Simulation summary

## SiMe4 adsorbed on Si(111), with one Cl on each top Si atom, intact molecule, surface coverage 0.87 nm^-2
r2SCAN+rVV10 results
net Bader charge on the adsorbate: 0.00 e
vacuum level shift on adsorption: 0.02 eV

## (101) surface of α-cristobalite SiO2 with 4.9 Q³ silanols per nm², reaction O-AlH2(NMe3)* + H2O → O-AlH(OH)(NMe3)* + H2 (co-reactant's ligand exchange; following O-H* + AlH3(NMe3) → O-AlH2(NMe3)* + H2; the grafted Al is bonded to one O of the surface), lateral cell size 1.63 nm²
transition-state theory on r2SCAN+rVV10 results
remark: this method missed its lab check on barriers; a higher saddle may lie on the way
log10 of the rate constant of crossing the barrier in s⁻¹ (from the adsorbed state, 400 °C): 9.0

## Cl at the Σ9 (221)[1-10] symmetric tilt grain boundary in bcc W, W-site substitution, solute areal density 1.11 nm⁻²
DFT (r2SCAN) results
shortest Cl-W distance: 2.40 Å
Bader charge of the Cl solute: -0.82 e
expansion normal to the boundary, relative to the clean one: 0.00 Å

## aqueous conversion of [CrO2(C2O4)(H2O)] (distorted trigonal bipyramidal, singlet, ligand bound by 2 carboxyl O) to [CrO2(C2HO4)(OH)(H2O)] (octahedral, singlet, ligand bound by 2 carboxyl O, protonated at carboxyl O), balanced by liquid water; ligand, in any protonation state: oxalate
PBE0-D3(BJ)/SMD//B3LYP-D4 with no outer waters results
remark: not checked against measurements
standard Gibbs energy change at 25 °C: 23.7 kJ/mol

## beta-Ga2O3, nitrogen-lithium pair (NO–LiGa), charge +2, spin 1/2, on the Ga site with 4 O at a mean 1.84 Å and the O site with 3 Ga at a mean 1.87 Å, about C1 symmetry, nucleus: N with 2 O at 1.33 to 1.34 Å, 1 Ga at 2.06 Å and 1 Li at 2.15 Å, part of the defect and with the most spin
DD-PBE0 on HSE06 geometries results
isotropic ¹⁴N hyperfine coupling a: 45.0 MHz
axial ¹⁴N hyperfine coupling b (A∥ = a + 2b): 34.9 MHz
quadrupole coupling eQVzz/h of ¹⁴N: 4.41 MHz
net spin on the atom (in its Voronoi cell): 0.568 electrons

## the reaction CCHCCCHCHCC* → CCCHCHCC* + CHC* on Rh(100)
RPBE//rev-vdW-DF2 results
remark: the barrier may be too low, as DFT didn't follow the whole path
activation barrier from the adsorbed reactant: 1.05 eV

## [Ag(C3H2O4)2]³⁻ trianion in the aqueous phase, linear, singlet, ligand bound by 2 carboxyl O; ligand, in any protonation state: malonate
B3LYP-D4/C-PCM with no outer waters results
zero-point energy: 277.0 kJ/mol
coordination number of Ag: 2

## monoclinic HfO2, vacancy-tungsten pair (VHf–WHf), μ_tot(q = +2) = 2 μB, μ_tot(q = +1) = 1 μB
hybrid DFT (HSE06) results
remark: the same atoms are lower as another defect; the pair isn't bound at some charges; such values missed their lab check
effective phonon energy (charge +2, along the +2/+1 configuration coordinate): 27 meV
relaxation energy (charge +1, from the geometry of charge +2): 1.65 eV
Huang Rhys factor (charge +1, from the geometry of charge +2): 52
effective phonon energy (charge +1, along the +2/+1 configuration coordinate): 28 meV
emission width at 0 K (electron capture at charge +2): 0.59 eV

## substitutional Cr on the Mo site with an adjacent H adatom in freestanding single-layer 2H-MoSe2
hybrid DFT (HSE06) results
remark: the same atoms are lower as another defect; may be a broken-symmetry spin state; such sites, shapes and spins missed their lab check
net spin moment (charge +1): 0.0 μB
net spin moment (charge 0): 1 μB
net spin moment (charge -1): 2 μB
net spin moment (charge -2): 3 μB

## monoclinic ZrO2, titanium substituting for zirconium (TiZr), μ_tot(q = +1) = 1 μB, μ_tot(q = 0) = 0 μB
HISS results
remark: the same atoms are lower as another defect; such values missed their lab check
vertical emission energy if radiative (electron capture at charge +1): 3.67 eV

## OH-terminated amorphous Ta2O5 (4.7 OH nm⁻²), Cl atom (in CH3AlCl; bonded to Al; accepting an H bond from O) of the adsorbed product of the step O-H* + AlMe2Cl → O-AlMeCl* + CH4, adsorption density 0.79 nm⁻²
r2SCAN+rVV10 results
remark: one small patch, and a learned potential made the glass; the surface is metastable, as it has a lower form; the product may have lower forms
bond length Cl-Al: 2.21 Å
hydrogen-bond length from H to its acceptor (accepted from O): 2.31 Å
height above the adsorbate-free surface's top heavy atom: 0.2 Å

## a 2-atom Nb cluster on bare GaAs(110), lowest form found, unreacted with the surface
rev-vdW-DF2 results
remark: the same calculation in r2SCAN+rVV10 missed its lab check; an atom lies within the surface; rests on an intact structure that is metastable against reacting with the surface
binding energy per atom against isolated adatoms (positive if bound): 0.53 eV
energy to detach one atom as an isolated adatom: 1.06 eV
energy per atom relative to the bulk metal: 1.86 eV

## fluorinated monoclinic HfO2(-111) surface at a F coverage of 18.3 nm⁻², reaction Hf(SCH3)* + F* + CH3SH(g) → Hf(SCH3)2* + HF(g) at a top Hf atom (originally bonded to 6 F; already out on the surface, 6.3 Å from its lattice site), reconstructed surface, 1.31 nm² cell
r2SCAN+rVV10 results
remark: not checked against measurements; includes a rearrangement of the surface; the surface has many rebuilt forms, and lower ones may exist; the surface is metastable, as it has a lower form
reaction energy of the ligand's uptake: 0.01 eV

## w-AlN, zinc-zinc pair (ZnAl–ZnAl), charge -1, spin 1/2, about Cs symmetry, nucleus: Zn with 4 N at 1.99 to 2.04 Å, part of the defect, 2.03 Å from the atom with the most spin
hybrid DFT (HSE06) results
remark: the isotropic part lacks core polarization
isotropic ⁶⁷Zn hyperfine coupling a: -30.2 MHz
axial ⁶⁷Zn hyperfine coupling b (A∥ = a + 2b): 4.83 MHz

## aqueous scission of the silicon–oxygen bond in Si(OSiH3)(OH)2-OSiH3 (a molecular model for SiO2) by H3PO4 in the presence of H3O⁺, 3 extra explicit H2O, [preassociated etchant] = 1 M, associative mechanism
ωB97M-V/SMD//B3LYP-D4 results
remark: this method missed its lab check
Gibbs energy of the reactant complex relative to the separated reactants (25 °C): 29.0 kJ/mol
Gibbs energy of the first transition state relative to the separated reactants (Si-O forms, 25 °C): 68.2 kJ/mol
Gibbs energy of the first intermediate relative to the separated reactants (adduct, 25 °C): 61.5 kJ/mol
Gibbs energy of the second transition state relative to the separated reactants (H transfer, 25 °C): 73.2 kJ/mol
Gibbs energy of the second intermediate relative to the separated reactants (adduct, 25 °C): 72.7 kJ/mol
Gibbs energy of the product complex relative to the separated reactants (25 °C): 44.2 kJ/mol

## inward migration of atomic nitrogen at the (10-10) surface of ruthenium, weakest-bound N_ads of 3 per cell (4.3 atoms nm⁻²), starting in the first 2.15 Å below the surface and ending 2.15–4.3 Å below it, both at minimum-energy sites, coadsorbates staying on the surface
BEEF-vdW on rescaled rev-vdW-DF2 geometries results
remark: not checked against measurements
overall barrier (without zero-point energy): 2.11 eV

## wurtzite GaN with Be on 4.17% of the cation sites and Si on 4.17% of the cation sites, stress-free, one quasi-random Ga44Be2Si2N48 cell
DFT (r2SCAN) results
remark: not checked against measurements
lattice constant a: 3.160 Å
lattice constant c: 5.146 Å

## sphalerite-type Al0.75Sc0.25N with 8.33% Ti occupancy of the cation sites and 8.33% C occupancy of the anion sites, zero stress, one Al32Sc12Ti4C4N44 special quasirandom structure (SQS)
DFT (PBEsol) results
remark: not checked against measurements
lattice constant a: 4.525 Å

## reaction H2O2* → 2 OH* on Ir(111) precovered with 1.9 hfac per nm², 1.61 nm² cell, hfac: hexafluoroacetylacetonate
optB88-vdW//rev-vdW-DF2 results
remark: the same calculation in rev-vdW-DF2 missed its lab check on clean surfaces' barriers; an adsorbed state may be short-lived; the saddle has no imaginary mode on a rigid slab; the saddle is mainly another motion than the bond's breaking
activation barrier from the adsorbed reactant: 0.01 eV

## unpassivated TiC(100) surface, etch step CCl4(g) → CCl3 (on 2 Ti) + Cl (on 1 Ti), where the CCl3 is held only through its Cl, with no bond from its C to the surface (CCl4 breaking its C-Cl bond), A = 1.21 nm² per surface cell
RPBE//r2SCAN+rVV10 results
remark: not checked against measurements
activation barrier (from the adsorbed state): 0.40 eV
transition-state energy (relative to the separated reactants): 0.72 eV
reverse barrier: 0.07 eV
overall barrier (largest rise from any state to a later one): 0.72 eV

## WPt2 (Immm)
r2SCAN + spin-orbit coupling results
remark: not checked against measurements
product ρλ of resistivity and mean free path (constant mean free path, along a): 5.20 ×10⁻¹⁶ Ω m²
product ρλ of resistivity and mean free path (constant mean free path, along b): 11.8 ×10⁻¹⁶ Ω m²
product ρλ of resistivity and mean free path (constant mean free path, along c): 23.7 ×10⁻¹⁶ Ω m²
product ρλ of resistivity and mean free path (constant mean free path, averaged over directions): 9.39 ×10⁻¹⁶ Ω m²

## H interstitial near the amorphous Al2O3/bixbyite In2O3(001) interface, 0.9 Å into the bixbyite In2O3 from interface 1, bonded to 1 O at charge +1, bonded to 1 Al + 1 In at charge -1
hybrid DFT (HSE06) results
remark: one site in one model; this method missed its lab check
isotropic H-1 hyperfine coupling of the atom with the most spin (charge state 0): 1000.9 MHz

## Al(N(CH3)2)2(hfac) adsorbed on Al/Cu-terminated η2-CuAl(001) (axes b < c < a), hfac: hexafluoroacetylacetonate
rev-vdW-DF2 results
zero-point energy change on adsorption: 0.01 eV
net Bader charge on the adsorbate: -2.03 e
work function change on adsorption (one adsorbate per 1.48 nm²): 0.20 eV
highest harmonic wavenumber of the adsorbate: 3100 cm-1

## gaseous SnCl3(OSiMe3), name: trichloro(trimethylsiloxo)tin
binary-encounter-Bethe (BEB) theory on Hartree-Fock orbitals with an ωB97M-V threshold results
remark: not checked against measurements
electron-impact ionization rate coefficient (Maxwellian electrons, kT = 2 eV): 3.3e-16 m³/s

## Ir(C2H7NO)(H2O)4³⁺ (aq), octahedral, singlet, ligand bound by 1 alcohol OH and 1 amine N, protonated at coordinated alcohol O; ligand, in any protonation state: ethanolamine
B3LYP-D4/C-PCM with no outer waters results
highest harmonic wavenumber: 3776 cm-1

## Mo-site Fe paired with a neighbouring Te vacancy in free-standing ML 2H-MoTe2
r2SCAN+rVV10 results
remark: a lower bound, as the guest's own compounds aren't counted; not checked against measurements
formation energy when neutral (Mo-rich, with Fe from bcc Fe): 3.10 eV
formation energy when neutral (Te-rich, with Fe from bcc Fe): 2.77 eV

## ordinary-density a-SiO2 from a bond-switching model, with one extra Ir atom, charge state q = 0, lowest-energy site per supercell, averaged over supercells
DD-PBE0 on r2SCAN geometries results
remark: not checked against measurements; the glass is a bond-switching model
solution energy (against a free Ir atom): -1.41 eV

## silicon vacancy close to the Si(111)/SiO2 interface, Si region, 1.9 Å from interface no. 1, 4 Si in the site's first coordination shell, εF at the Si valence band top, atoms exchanged with elemental Si
HISS results
remark: one site in one model; the carrier is trapped on other atoms nearby; not checked against measurements
formation energy (charge -2): 6.44 eV

## amorphous form of In2O3, O atom (bonded to 4 In; 2.74 Å from the defect) at interstitial H (charge -1; as H on metal; nearest metals In at 1.8 Å, In at 2.0 Å, In at 3.1 Å, In at 3.2 Å and In at 3.2 Å)
DFT (r2SCAN) results
remark: such values missed their lab check; a learned potential made the glass; usually not the lowest form at this charge
quadrupole coupling C_Q of ¹⁷O: 2.83 MHz
field-gradient asymmetry η: 0.74

## complex of WH3(O)Cl with AlH2Cl formed when WH2(O)Cl2 and AlH3 exchange ligands in the gas phase, spin-zero state
ωB97M-V//ωB97X-D3(BJ) (ωB97X-V for some structures) results
remark: not checked against measurements
enthalpy at 298 K relative to the separated reactants: -177.7 kJ/mol

## clean C54-TiSi2(001), surface Ti atom (bonded to 7 Si, and to 5 C of the adsorbate; 0.5 Å above the adsorbate-free surface's top heavy atom) beside reacted HfCp(NMe2)3 (split into C6H18HfN3 (on Si and Ti) and C5H5 (on Ti)), adsorption density 0.64 nm⁻²
RPBE ΔSCF on r2SCAN+rVV10 geometries results
remark: its lab check passed, but had no case like this; the thin slab distorts; the surface is metastable, as it has a lower form; its calibration, in a metal, may not carry over; other products may be lower
core-level Ti 2p3/2 binding energy (from the Fermi level, calibrated to one measured line): 454.18 eV

## H-passivated GaP(001) with a 2×2 reconstruction, reaction Ga(C2H5)3(g) + H* → Ga(C2H5)2* + C2H6(g) (exchange with a surface group; the molecule's C atom bonds to the surface group's H atom, and the rest of the molecule stays on the surface) at a surface P atom, one H per dimer, 1.18 nm² cell
HSE06-D3(BJ)//r2SCAN+rVV10 results
remark: not checked against measurements
adsorption energy before reaction (negative if bound): -1.41 eV
reaction energy (from the separated reactants to the separated products): -1.75 eV
reaction energy (from the separated reactants to the adsorbed products, before desorption): -1.69 eV